- magnesium sulfide (MgS) (space group P6_3mc), (10-10) face, film thickness 10.4 Å: r2SCAN meta-GGA electron affinity 3.58 eV